| compound | case | theory | remark | result |
|---|---|---|---|---|
| low-density a-InGaZnO4 model with ρ = 5.53 g·cm⁻³ | Zn atom (bonded to 5 O at 1.91 to 2.41 Å), no defects, quench #1 | HSE06 on r2SCAN geometries | such values missed their lab check; a learned potential made the glass | ⁶⁷Zn quadrupolar coupling constant C_Q -19.6 MHz |
| amorphous In-Zn oxide (In:Zn = 1:5) | Zn atom (bonded to 4 O; 2.69 Å from the defect) (the lower in coupling of 2 such) at interstitial H (charge -1; as H on metal; nearest metals Zn at 1.6 Å, Zn at 1.7 Å, Zn at 2.7 Å, Zn at 2.7 Å and Zn at 2.8 Å) | r2SCAN | such values missed their lab check; a learned potential made the glass; usually not the lowest form at this charge | ⁶⁷Zn quadrupolar coupling constant C_Q -15.8 MHz; asymmetry η_Q of the quadrupole coupling tensor 0.77 |
| non-crystalline In–Ga–Zn oxide with [In]:[Ga]:[Zn] = 1:1:4 | Zn atom (bonded to 4 O at 1.91 to 2.23 Å), no defects, quench #4 | r2SCAN | such values missed their lab check; a learned potential made the glass | ⁶⁷Zn quadrupolar coupling constant C_Q 29.8 MHz; asymmetry η_Q of the quadrupole coupling tensor 0.14 |
| non-crystalline In–Ga–Zn oxide with [In]:[Ga]:[Zn] = 1:3:6 | Zn atom (bonded to 5 O at 1.92 to 2.22 Å), no defects, quench #2 | HSE06 on r2SCAN geometries | such values missed their lab check; a learned potential made the glass | ⁶⁷Zn quadrupolar coupling constant C_Q -15.3 MHz |
| a-GaZnO (Ga:Zn = 5:1) | Zn atom (bonded to 4 O at 1.86 to 2.06 Å), no defects, quench #2 | r2SCAN | such values missed their lab check; a learned potential made the glass | ⁶⁷Zn quadrupolar coupling constant C_Q 24.6 MHz; asymmetry η_Q of the quadrupole coupling tensor 0.77 |
| non-crystalline In–Ga–Zn oxide with [In]:[Ga]:[Zn] = 4:2:3 | Zn atom (bonded to 4 O at 1.89 to 2.13 Å), no defects, quench #3 | HSE06 on r2SCAN geometries | such values missed their lab check; a learned potential made the glass | ⁶⁷Zn quadrupolar coupling constant C_Q 32.0 MHz |
| non-crystalline In–Ga–Zn oxide with [In]:[Ga]:[Zn] = 5:1:6 | Zn atom (bonded to 4 O; 3.44 Å from the defect) at interstitial H (charge -1; as H on metal; nearest metals Zn at 1.7 Å, In at 2.0 Å, In at 2.8 Å, In at 3.0 Å and Zn at 3.1 Å) | r2SCAN | such values missed their lab check; a learned potential made the glass; usually not the lowest form at this charge | ⁶⁷Zn quadrupolar coupling constant C_Q 17.1 MHz; asymmetry η_Q of the quadrupole coupling tensor 0.48 |
| non-crystalline In–Ga–Zn oxide with [In]:[Ga]:[Zn] = 2:1:1 | Zn atom (bonded to 4 O; 3.78 Å from the defect) at an O vacancy (charge 0; the missing O was bonded to 1 In, 1 Ga and 2 Zn; nearest metals In at 1.5 Å, Ga at 1.8 Å, Zn at 1.8 Å, Zn at 2.8 Å and Ga at 3.7 Å) | HSE06 on r2SCAN geometries | such values missed their lab check; a learned potential made the glass | ⁶⁷Zn quadrupolar coupling constant C_Q 12.3 MHz |
| a-GaZnO (Ga:Zn = 1:5) | Zn atom (bonded to 4 O at 1.90 to 2.03 Å), no defects, quench #1 | r2SCAN | such values missed their lab check; a learned potential made the glass | ⁶⁷Zn quadrupolar coupling constant C_Q -24.9 MHz; asymmetry η_Q of the quadrupole coupling tensor 0.72 |
| non-crystalline In–Ga–Zn oxide with [In]:[Ga]:[Zn] = 2:2:1 | Zn atom (bonded to 5 O; 2.60 Å from the defect) at interstitial H (charge +1; as a hydroxyl; nearest metals Ga at 2.3 Å, Zn at 2.6 Å, Ga at 2.9 Å, In at 3.1 Å and Ga at 3.2 Å) | HSE06 on r2SCAN geometries | such values missed their lab check; a learned potential made the glass; includes a lasting rearrangement of the glass | ⁶⁷Zn quadrupolar coupling constant C_Q 8.7 MHz |
| amorphous In-Ga-Zn oxide (In:Ga:Zn = 2:1:3) | Zn atom (bonded to 5 O; 2.94 Å from the defect) at interstitial H (charge +1; as a hydroxyl; nearest metals Zn at 2.5 Å, In at 2.7 Å, In at 2.7 Å, In at 2.7 Å and Zn at 2.9 Å) | LAK on r2SCAN geometries | such values missed their lab check; a learned potential made the glass; includes a lasting rearrangement of the glass | ⁶⁷Zn quadrupolar coupling constant C_Q 14.2 MHz |
| non-crystalline In–Ga–Zn oxide with [In]:[Ga]:[Zn] = 5:1:3 | Zn atom (bonded to 5 O; 3.77 Å from the defect) at an O vacancy holding one H (charge +1; as H on metal; the missing O was bonded to 3 In and 1 Zn; nearest metals Zn at 1.6 Å, In at 2.1 Å, In at 2.6 Å, Zn at 3.0 Å and In at 3.0 Å) | LAK on r2SCAN geometries | such values missed their lab check; a learned potential made the glass | ⁶⁷Zn quadrupolar coupling constant C_Q 17.4 MHz |
| amorphous Ga-Zn oxide (Ga:Zn = 1:2) | Zn atom (bonded to 4 O; 2.84 Å from the defect) at interstitial H (charge -1; as H on metal; nearest metals Zn at 1.6 Å, Zn at 1.8 Å, Zn at 2.8 Å, Zn at 3.2 Å and Ga at 3.3 Å) | HSE06 on r2SCAN geometries | such values missed their lab check; a learned potential made the glass; usually not the lowest form at this charge; includes a lasting rearrangement of the glass | ⁶⁷Zn quadrupolar coupling constant C_Q 16.5 MHz |
| a-InZnO (In:Zn = 1:1) | Zn atom (bonded to 4 O; 3.50 Å from the defect) at an O vacancy (charge 0; the missing O was bonded to 4 In; nearest metals In at 1.9 Å, In at 2.1 Å, In at 2.2 Å, In at 2.4 Å and Zn at 3.5 Å) | r2SCAN | such values missed their lab check; a learned potential made the glass; it may ionize in a larger cell | ⁶⁷Zn quadrupolar coupling constant C_Q 25.0 MHz; asymmetry η_Q of the quadrupole coupling tensor 0.32 |
| non-crystalline In–Ga–Zn oxide with [In]:[Ga]:[Zn] = 1:1:2 | Zn atom (bonded to 4 O; 3.82 Å from the defect) at interstitial H (charge -1; as H on metal; nearest metals Zn at 1.7 Å, Zn at 1.7 Å, Zn at 2.7 Å, In at 2.9 Å and Zn at 3.0 Å) | LAK on r2SCAN geometries | such values missed their lab check; a learned potential made the glass; usually not the lowest form at this charge | ⁶⁷Zn quadrupolar coupling constant C_Q 18.1 MHz |
| non-crystalline In–Ga–Zn oxide with [In]:[Ga]:[Zn] = 3:1:1 | Zn atom (bonded to 4 O at 1.92 to 2.01 Å), no defects, quench #4 | HSE06 on r2SCAN geometries | such values missed their lab check; a learned potential made the glass | ⁶⁷Zn quadrupolar coupling constant C_Q -19.0 MHz |
| non-crystalline In–Ga–Zn oxide with [In]:[Ga]:[Zn] = 10:1:1 | Zn atom (bonded to 4 O; to 5 O without the defect; 2.27 Å from the defect) at an O vacancy (charge +2; the missing O was bonded to 3 In and 1 Zn; nearest metals Zn at 2.3 Å, In at 2.3 Å, In at 2.4 Å, In at 2.7 Å and Zn at 3.1 Å) | r2SCAN | such values missed their lab check; a learned potential made the glass | ⁶⁷Zn quadrupolar coupling constant C_Q 22.9 MHz; asymmetry η_Q of the quadrupole coupling tensor 0.59 |
| amorphous In-Ga-Zn oxide (In:Ga:Zn = 3:1:2) | Zn atom (bonded to 4 O; 3.16 Å from the defect) at interstitial H (charge +1; as a hydroxyl; nearest metals Zn at 2.4 Å, In at 2.5 Å, Ga at 2.6 Å, Ga at 2.9 Å and In at 2.9 Å) | r2SCAN | such values missed their lab check; a learned potential made the glass; includes a lasting rearrangement of the glass | ⁶⁷Zn quadrupolar coupling constant C_Q -20.2 MHz; asymmetry η_Q of the quadrupole coupling tensor 0.74 |
| a-InZnO (In:Zn = 1:3) | Zn atom (bonded to 4 O; 3.85 Å from the defect) at an O vacancy (charge +2; the missing O was bonded to 1 In and 3 Zn; nearest metals Zn at 2.0 Å, Zn at 2.3 Å, In at 2.6 Å, Zn at 2.7 Å and Zn at 3.3 Å) | LAK on r2SCAN geometries | such values missed their lab check; a learned potential made the glass; the sign means little, as η is near 1 | ⁶⁷Zn quadrupolar coupling constant C_Q 15.6 MHz |